When benitoite-type BaTiSi₃O₉(112̄0)/cubic zinc aluminate (111) is calculated with r²SCAN+rVV10, the interface separation energy is 1.13 J m⁻² and the interfacial dipole energy is -1.37 eV.
As measured, EuZn5 (P6/mmm) has a Curie-Weiss temperature of -18 K (CaCu5 type). As measured, EuZn5 (phase not stated) has a Néel temperature of 10.6 K (Mossbauer spectroscopy). When EuZn5 in P6/mmm is calculated with r²SCAN+U, the antiferromagnetic-to-paramagnetic transition temperature is 12 K, the mean-field ordering temperature is 20 K, the paramagnetic Curie–Weiss temperature is -34 K, the width of the magnon spectrum is 3.1 meV and the maximum spin-wave velocity is 2.1 km s⁻¹.
When conduction-band electrons in KB₂₁H₁₈ in C2, #5 is calculated with r²SCAN + SOC, the highest power factor normalised by the relaxation time at 300 K is 8.2 ×10¹⁰ W/(m K² s), the highest power factor normalised by the relaxation time at 600 K is 6.9 ×10¹⁰ W/(m K² s) and the highest power factor normalised by the relaxation time at 900 K is 5.9 ×10¹⁰ W/(m K² s).
When Ga₃InN₄ in Cm, #8 is calculated with r2SCAN, the polaronic hole mass is 1.5 mₑ.
When RhMnZr₂ in P4/mmm, #123 is calculated with r²SCAN + SOC, the magneto-crystalline anisotropy energy density K_MCA is -0.25 MJ/m³ and the E_MAE is -0.11 meV per magnetic atom.
We ran r²SCAN+rVV10 with HSE06 band edges on the hexagonal molybdenum monocarbide (101̄0)/orthorhombic bismuth indate (010) interface (remark: this method failed a lab check: a barrier's change between two metals on one substrate) and found that its Φ_Bn is 1.48 eV.
When CuRuO₅As in P1̄, #2 is calculated with r2SCAN, the m_e* at 9° from [011̄] is 1.1 mₑ, the m_e* at 8° from [011] is 1.9 mₑ and the electron effective mass at 5° from the normal to the bc plane is 14 mₑ.
We ran r2SCAN on Cu2ZnSiSe4 in Pmn21 and found that its polaronic hole mass is 0.66 mₑ.